First-principles data

compound & symmetry & case & theory & remark & result \\
\hline
solid Pd(C8H8F6NO2)2 (C8H8F6NO2 has SMILES COCCN=C(C=C([O-])C(F)(F)F)C(F)(F)F) & - & molecular crystal, space group P-1, 2 formula units per primitive cell, an ordered model of a disordered crystal & PBE0-D4//rev-vdW-DF2 & the same calculation in rev-vdW-DF2 missed its lab check on differences between like compounds & static sublimation energy (no vibrations) 117.4 kJ/mol; sublimation enthalpy at 298 K (estimated as the static energy minus 2RT) 112.5 kJ/mol; D4 dispersion part of the static sublimation energy 138.0 kJ/mol \\
pristine TiN(100) & - & reaction [C4H9S]* + HfCl4 → Cl* + [C4H9S]HfCl3 at a full inhibitor layer of butanethiol (bound by BuSH → C4H9S* + ½ H2; 5.6 per nm²), less one molecule per cell,, 1.78 nm² cell & optB88-vdW//r2SCAN+rVV10 & not checked against measurements; other bonds change too; the reference layer relaxed to a lower form; the separated products may be too high & reaction energy (from the separated reactants to the separated products) 1.20 eV \\
wurtzite Al0.67Sc0.33N with O on 12.5% of the anion sites and compensating vacancies on 4.17% of the cation sites & - & stress-free, one quasi-random Al30Sc16N42O6 cell & HSE & the same calculation in r2SCAN+rVV10 missed its lab check & electromechanical coupling kt² 21.9 % \\
interstitial hydrogen in amorphous indium gallium oxide (In:Ga = 3:1) & - & 180-atom sample no. 6, Fermi level at the conduction band minimum, against ½H2 & r²SCAN & a learned potential made the glass; not checked against measurements; includes a lasting rearrangement of the glass & formation energy at the most stable site (charge -1, as a hydroxyl beside two trapped electrons) 0.62 eV \\
a-InGaZnO$_{4}$ model prepared by cooling at 3 K/ps & - & In atom (neighbours O at 2.05, 2.10, 2.12, 2.15 and 2.25 Å; nearest metal Ga at 3.02 Å; 2.12 Å from the defect) at an O vacancy (charge +2; the missing O was bonded to 1 In, 1 Ga and 2 Zn; nearest metals Ga at 1.9 Å, In at 2.1 Å, Zn at 2.5 Å, Zn at 2.5 Å and In at 3.7 Å) & r²SCAN & such values missed their lab check, which had only other elements; a learned potential made the glass & quadrupole coupling C_Q of ¹¹⁵In -113 MHz; field-gradient asymmetry η 0.42 \\
COOH* → CO$_{2}$* + H* on Cu(111) & - & - & r2SCAN+rVV10//rev-vdW-DF2 & the same calculation in rev-vdW-DF2 missed its lab check & activation barrier from the adsorbed reactant 1.32 eV \\
non-crystalline Ga-Zn oxide of metal composition Ga:Zn = 1:5 & - & Zn atom (bonded to 4 O; 3.51 Å from the defect) at an O vacancy holding two H (charge +2; as one H on metal and a hydroxyl; the missing O was bonded to 4 Zn; nearest metals Zn at 2.1 Å, Zn at 2.2 Å, Zn at 2.3 Å, Zn at 2.8 Å and Zn at 3.7 Å) & LAK on r2SCAN geometries & such values missed their lab check; a learned potential made the glass & quadrupole coupling C_Q of ⁶⁷Zn 14.6 MHz \\
amorphous Ga-Zn oxide (Ga:Zn = 1:1) & - & Ga atom (neighbours O at 1.92, 1.96, 2.02, 2.08, 2.10 and 2.21 Å; nearest metal Zn at 2.96 Å; 4.66 Å from the defect) at an O vacancy (charge +1; the missing O was bonded to 1 Ga and 2 Zn; nearest metals Zn at 1.7 Å, Ga at 1.9 Å, Zn at 2.1 Å, Ga at 3.1 Å and Ga at 3.4 Å) & HSE06 on r2SCAN geometries & not checked against measurements; a learned potential made the glass; this method's Ga and In couplings were 30 to 70% too small in two measured radicals; the isotropic part lacks core polarization; this form is never the stable one in HSE06 & isotropic ⁶⁹Ga hyperfine coupling 21.2 MHz; principal ⁶⁹Ga hyperfine value (smallest in size) 20.3 MHz; principal ⁶⁹Ga hyperfine value (middle in size) 20.4 MHz; principal ⁶⁹Ga hyperfine value (largest in size) 22.9 MHz \\
an O vacancy near the interface of Al2O3 on GaN(0001) & - & 4.8 Å into the amorphous Al2O3 from interface 1, the Ga face, (0001), of GaN against Al2O3, total charge 0, reaction: the O vacancy + H2 → 2 H on its cations & HSE & one path at one site in one model; not checked against measurements & forward barrier 1.05 eV; reverse barrier 2.15 eV; reaction energy (final less initial state) -1.10 eV \\
substitutional Ga on one Si site 4.5 Å below the Si-terminated IrSi(011) surface & - & axes b < a < c & rev-vdW-DF2 & - & height of Ga above the clean surface's top atoms -4.48 Å; displacement of Ga from the lattice site 0.16 Å; distance from Ga to the nearest Ir 2.51 Å; distance from Ga to the nearest Si 2.77 Å; Bader charge of Ga 0.64 e; largest displacement of a host atom 0.27 Å \\
a shorted capacitor of polar (Pca21) HfO2 (001) between Pd(111) electrodes & - & 8 cation planes thick, fcc Pd strained to fit the film, abrupt single-domain model, polarization counted from cubic fluorite & r2SCAN+rVV10 & the same calculation in HSE06 missed its lab check; the electrode is strained by up to 5.3%; an electrode reconstructed & electron barrier (interface that the polarization points away from) 2.80 eV; electron barrier (interface that the polarization points toward) 3.22 eV; hole barrier (interface that the polarization points away from) 2.20 eV; hole barrier (interface that the polarization points toward) 1.78 eV \\
Rh & Fm-3m & freestanding 1.1 nm (111) film, 5 atomic layers & r²SCAN & magnetic here, unlike the bulk, perhaps spuriously & relaxed interlayer spacing (layers 1 and 2 from the top) 2.160 Å; relaxed interlayer spacing (layers 2 and 3 from the top) 2.196 Å; relaxed interlayer spacing (layers 3 and 4 from the top) 2.197 Å \\
bond scission in SiH$_{2}$Cl$_{2}$* yielding SiH$_{2}$Cl* + Cl* on Si-terminated TiSi(210) (axes chosen so that b < c < a) & - & - & rev-vdW-DF2 & not checked against measurements & reaction energy (each species adsorbed separately) -0.32 eV \\
Si & - & C-Ga pair (C$_\text{i}$–Ga$_\text{Si}$), net spin 0 μB at charge +1 and 1 μB at charge 0, in a metastable form at charge 0 & HSE & it has rearranged away from the named sites; one vibration describes it poorly; such values missed their lab check & Huang Rhys factor (charge +1, from the geometry of charge 0) 41; effective phonon energy (charge +1, along the +1/0 configuration coordinate) 11 meV; effective phonon energy (charge 0, along the +1/0 configuration coordinate) 11 meV; emission width at 0 K (hole capture at charge 0) 0.07 eV \\
beta-Ga$_{2}$O$_{3}$ & - & oxygen–gallium divacancy (Vac$_\text{O}$–Vac$_\text{Ga}$), in its lowest form at each charge & HSE & not checked against measurements & relaxation volume (charge -1, Fermi level at the valence band top) -0.9 Å³; relaxation volume (charge -1, Fermi level at the conduction band bottom) -8.3 Å³; slope of the formation energy with tensile biaxial strain in the (001) plane (charge -1, Fermi level at the valence band top) 147 meV/%; slope of the formation energy with tensile strain under uniaxial stress along [100] (charge -1, Fermi level at the valence band top) -34 meV/% \\
single Cu atom adsorbed at a close-packed step of Ir(100) & - & - & RPBE & the same calculation in r2SCAN+rVV10 missed its lab check on metal adatoms & adsorption energy at the step's foot, from the free atom (negative if bound) -3.548 eV \\